With r²SCAN, we obtain for a normal As-As bond close to the interface between Al2O3 and the As-terminated In0.5Ga0.5As(001) surface (1.2 Å into the In0.5Ga0.5As from interface 2, the lower As-terminated (001) face of In0.5Ga0.5As against Al2O3, total charge 0, reaction: among the atoms of As-As + HF, a step that breaks As-H, As-As and Al-F and forms As-As, As-H, Al-O, Al-F, O-Al and Al-F) (remark: one path at one site in one model; not checked against measurements) a total-energy change from initial to final state of -0.95 eV.
With HSE, we obtain for a normal Si-Si bond near the interface between SiO2 and Si0.75Ge0.25(001) strained to the Si lattice constant (1.6 Å into the Si0.75Ge0.25 from interface 1, total charge 0, reaction: Si-Si + H2S → Si-SH + H-Si) (remark: one path at one site in one model; an end point may not be fully relaxed; the reactants have a lower arrangement; the products have a lower arrangement; not checked against measurements) a total-energy change from initial to final state of 1.05 eV.
Calculations on an intact O site in the near-interface region of amorphous Al2O3 on ZnO(11-20) (5.3 Å into the amorphous Al2O3 from interface 2, total charge +1, reaction: among the atoms of O-H, a step that breaks O-Al, Al-O, Al-O, Al-O and O-H and forms O-H, Al-O, Al-O, Al-O, Al-O and Al-O) with HISS (remark: one path at one site in one model; not checked against measurements) yield a total-energy change from initial to final state of 1.35 eV.
Calculations on a Si dangling bond with three Si back-bonds in the near-interface region of Si(001) covered by HfO2 (0.7 Å into the Si from interface 2, the lower (001) face of Si against HfO2, total charge 0, reaction: Si• + HF → Si-F + H) with r²SCAN (remark: one path at one site in one model; the released atom ends up bonded, not free; the reactants have a lower arrangement; a carrier stays in the bands, so the reacting atoms have another charge; not checked against measurements) yield a total-energy change from initial to final state of -0.83 eV.
Calculations on a regular Si-O bond near the interface of SiO2 on the polar faces of Al0.25Ga0.75N (1.4 Å into the amorphous SiO2 from interface 2, the N face, (000-1), of Al0.25Ga0.75N against SiO2, total charge 0, reaction: Si-O + H2 → Si-H + H-O) with HSE (remark: one path at one site in one model; the bonds that change differ from those named; the reactants have a lower arrangement; the products have a lower arrangement; not checked against measurements) yield a total-energy change from initial to final state of 1.62 eV.
Calculations on an O vacancy adjacent to the Si(001)/SiO2 interface in model 3 (2.0 Å into the amorphous SiO2 from interface 1, total charge +1, reaction: among the atoms of Si-H-Si, a step that breaks Si-H and forms Si-Si and O-H) with HSE (remark: one path at one site in one model; the products have a lower arrangement; not checked against measurements) yield a total-energy change from initial to final state of 0.94 eV.
Calculations on a regular O atom near the interface of amorphous SiO2 on rutile SnO2(101) (1.9 Å into the amorphous SiO2 from interface 1, total charge +1, reaction: O-H → H on another O, sought towards the channel's middle) with HISS (remark: one path at one site in one model; not checked against measurements) yield a total-energy change from initial to final state of 0.81 eV.
With r²SCAN+rVV10, we obtain for silicon dangling bond with two Si neighbors and one O neighbor, near the interface between Si(001) and HfSiO4 (0.6 Å into the Si from interface 2, the lower (001) face of Si against HfSiO4, total charge 0, reaction: Si-Cl + H2O → Si-OH + HCl) (remark: one path at one site in one model; not checked against measurements) a total-energy change from initial to final state of 1.38 eV.